Within r2SCAN, Au_Mg in magnesium plumbide (Mg2Pb) (Fm-3m) (substitution level 1/16) is found to have an a of 6.823 angstrom, a ⟨d⟩ from the doped site to its 4 NNs of 2.863 angstrom and a lattice volume change on a per-atom basis of 0.132 %. Within r2SCAN, Pd_Cu in Ba2CuO3 (Immm) (substitution level 1/5) is found to have an a of 3.810 angstrom, a lattice constant b of 4.115 angstrom, a unit cell dimension c of 13.11 angstrom, a ⟨d⟩ from the doped site to its 4 NNs of 2.069 angstrom and a lattice volume change on a per-atom basis of 0.649 %. Within r2SCAN, BaAuZn2Ge (I4mm) is found to have an a of 4.444 angstrom and a unit cell dimension c of 11.14 angstrom. Mo2OsTe4 (P-1) was studied in HSE06, where its a equals 7.084 angstrom, its lattice constant b equals 7.085 angstrom, its unit cell dimension c equals 7.186 angstrom, its density equals 8.281 g/cm3, its mean nearest-neighbour (NN) spacing equals 2.663 angstrom and its Mo–neighbour distance averaged over the 9 closest atoms equals 2.728 angstrom. Within r2SCAN, Pb_Al (site 3 of 4) in Al4Hf2ZrC6 (R3m) (substitution level 1/16) is found to have an a of 3.332 angstrom, a unit cell dimension c of 49.42 angstrom, a ⟨d⟩ from the doped site to its 4 NNs of 2.240 angstrom and a lattice volume change on a per-atom basis of 1.571 %. Hf2TaPt9 (P4/mmm) was studied in r2SCAN, where its a equals 3.990 angstrom and its unit cell dimension c equals 12.02 angstrom. C_N (4-fold site) in LaZrTaN3 (P2_1/m) (substitution level 1/12) was studied in r2SCAN, where its a equals 5.819 angstrom, its lattice constant b equals 3.337 angstrom, its unit cell dimension c equals 8.560 angstrom, its ⟨d⟩ from the doped site to its 4 NNs equals 2.267 angstrom and its lattice volume change on a per-atom basis equals 0.894 %. Within r2SCAN, CrNiF6 (R-3) is found to have an a of 4.900 angstrom and a unit cell dimension c of 13.17 angstrom. Within HSE06, ordered Zr0.5Ti0.5Ge2O6 (C2) is found to have an a of 10.13 angstrom, a lattice constant b of 9.099 angstrom and a unit cell dimension c of 5.624 angstrom. Within r2SCAN, Nb5Mo7Pt2Al2 (Pm) is found to have an a of 7.128 angstrom, a lattice constant b of 5.073 angstrom and a unit cell dimension c of 7.132 angstrom. Within HSE06, Fe_Pd in BaLa2PdO5 (P4/mbm) (substitution level 1/4) is found to have an a of 6.870 angstrom, a unit cell dimension c of 5.923 angstrom, a ⟨d⟩ from the doped site to its 4 NNs of 1.971 angstrom and a lattice volume change on a per-atom basis of 0.027 %. LiMgN (F-43m) was studied in r2SCAN, where its a equals 4.959 angstrom. When it is measured, a = 4.97 Å (filled zincblende).